Task: estimate the DFT (PBEsol) result for the band of the symmetric C-H stretch of CH3 bonded to O (3 modes per cell) at the reacting site before the step O-Hf(OMe)3* → O-HfH(OMe)2* + H2C=O (earlier: Hf(OMe)4 monomer binds at O-H and loses OMe as MeOH) on alpha-cristobalite SiO<sub>2</sub> (101) surface carrying 4.9 × 10¹⁴ single silanols/cm² (1.6 nm² cell).
Answer: ⟨d⟩ of the stretching bonds 1.106 Å

Task: estimate the DFT (PBEsol) result for the band of the Si-Si stretch of SiH3 bonded to Si (mixed with the motion of the slab's own bonds; one mode per cell) at the reacting site after the step Si2H6(g) → SiH3* + SiH3* (at the two atoms of one dimer (bare Si and bare C)) on Si(001)-(2×1) slab with the remaining surface sites passivated by hydrogen (2.4 nm² cell) (remark: the product may have lower forms).
Answer: ⟨d⟩ of the stretching bonds 2.346 Å

Q: What does rev-vdW-DF2 give for the band of the C-H stretch of CH3 bonded to N (mixed with the antisymmetric C-H stretch of CH3 bonded to N; the higher in wavenumber of 2 such; 2 modes per cell) at the reacting site before the step N-Hf(NH2)(NMe2)2* + NH3 → N-Hf(NH2)2(NMe2)* + HNMe2 (earlier: Hf(NMe2)4 binds at N-H and loses NMe2 as HNMe2, then NH3 replaces the grafted group's NMe2 with NH2, releasing HNMe2) on β-Si<sub>3</sub>N<sub>4</sub>(0001) (NH<sub>2</sub>: 6.0 nm⁻², NH: 6.0 nm⁻²) (1.5 nm² cell)?
A: The ⟨d⟩ of the stretching bonds is 1.101 Å.

Q: What does rev-vdW-DF2 give for the band of the Hf-O stretch of O bonded to Ge and Hf (mixed with the motion of the slab's own bonds; Ge-O stretch of O bonded to Ge and Hf; 2 modes per cell) at the reacting site after the step O-H* + Hf(NEtMe)4 → O-Hf(NEtMe)3* + HNEtMe on fully passivated Ge(100)-2×1 with one OH on each dimer atom along one side of the row and one H on each along the other (1.3 nm² cell) (remark: the product may have lower forms)?
A: The ⟨d⟩ of the stretching bonds is 1.960 Å.

Q: What does r2SCAN+rVV10 give for the band of the symmetric La-O stretch of OH bonded to Hf and two La (mixed with the antisymmetric La-O stretch of O bonded to Hf and three La; skeletal bend at Hf bonded to two Cl and four O; one mode per cell) at the reacting site after the step O-HfCl3* + H2O → O-HfCl2(OH)* + HCl (earlier: HfCl4 binds at O-H and loses Cl as HCl) on hydroxyl-covered (0001) facet of hexagonal-phase La<sub>2</sub>O<sub>3</sub> (10.0 OH/nm²) (1.2 nm² cell) (remark: one of several forms of this termination; the product may have lower forms)?
A: The ⟨d⟩ of the stretching bonds is 2.526 Å and the Cartesian interatomic force constant along the bond is 2.6 eV/Å².

Task: estimate the r2SCAN+rVV10 result for the band of the antisymmetric Hf-O stretch of O bonded to two Hf (mixed with the bend of OH bonded to two Hf; one mode per cell) at the reacting site after the step O-H* + HfCl4 → O-HfCl3* + HCl on amorphous HfO<sub>2</sub> with 6.7 OH/nm² (1.2 nm² cell) (remark: one small patch, and a learned potential made the glass; the product may have lower forms).
Answer: ⟨d⟩ of the stretching bonds 1.906 Å, Cartesian interatomic force constant along the bond 23.8 eV/Å² and relative contribution of the named vibration to the band 59 %

Q: What does r2SCAN+rVV10 give for the band of the C-H stretch of CH3 bonded to C (the lower in wavenumber of 2 such; one mode per cell) at the reacting site after the step AlMe2(OiPr) → AlMe(OiPr)* + Me* on bare Ru(0001) surface (1.0 nm² cell) (remark: the product may have lower forms)?
A: The ⟨d⟩ of the stretching bonds is 1.103 Å and the Cartesian interatomic force constant along the bond is 26.5 eV/Å².

Q: What does rev-vdW-DF2 give for the band of the Si-O stretch of O bonded to Ga and Si (mixed with the Ga-O stretch of O bonded to Ga and Si; one mode per cell) at the reacting site before the step O-SiH3* + H2O → O-SiH2(OH)* + H2 (earlier: SiH3(NiPr2) binds at O-H and loses NiPr2 as HNiPr2) on amorphous InGaZnO<sub>4</sub> with 6.9 OH/nm² (1.2 nm² cell) (remark: one small patch, and a learned potential made the glass)?
A: The ⟨d⟩ of the stretching bonds is 1.639 Å.

Task: estimate the DFT (PBEsol) result for the band of the symmetric C-H stretch of CH2 bonded to C and Zn (one mode per cell) at the reacting site after the step ZnEt2 → ZnEt* + Et* on bare Ir(111) surface (1.0 nm² cell) (remark: the product may have lower forms).
Answer: ⟨d⟩ of the stretching bonds 1.105 Å

Task: estimate the rev-vdW-DF2 result for the band of the antisymmetric Si-C stretch of CH3 bonded to Si (mixed with the rock of CH3 bonded to Si; 2 modes per cell) at the reacting site after the step O-H* + SiMe3(NMe2) → O-SiMe3* + HNMe2 on hydroxyl-covered monoclinic ZrO<sub>2</sub>(-111) with 4.5 bridged OH groups per nm² (1.3 nm² cell) (remark: the product may have lower forms).
Answer: ⟨d⟩ of the stretching bonds 1.879 Å

Q: What does rev-vdW-DF2 give for the band of the Si-O stretch of O bonded to Hf and Si (mixed with the Hf-O stretch of O bonded to Hf and Si; one mode per cell) at the reacting site after the step O-H* + HfCl4 → O-HfCl3* + HCl on Si<sub>0.5</sub>Ge<sub>0.5</sub>(100) with OH bonded to each dimer's Si and H bonded to its Ge, alternating from side to side along the dimer row (1.2 nm² cell) (remark: one random arrangement of the alloy; the product may have lower forms)?
A: The ⟨d⟩ of the stretching bonds is 1.685 Å.

Task: estimate the r2SCAN+rVV10 result for the band of the O-H stretch of OH bonded to three Ti (3 modes per cell) at the reacting site before the step O-H* + MoO2Cl2 → O-MoO2Cl* + HCl on TiN(111), with a full layer of O in the places of the next N, and H on one O in three (0.9 nm² cell) (remark: an idealized termination).
Answer: ⟨d⟩ of the stretching bonds 0.963 Å and Cartesian interatomic force constant along the bond 49.0 eV/Å²